Computed values

According to PBEsol+DMFT, triclinic NbW3Se5Te3 in P1 has a max. long-lived d moment (PM state) of 0.158 Bohr magnetons and a max. instantaneous d moment of 1.704 Bohr magnetons.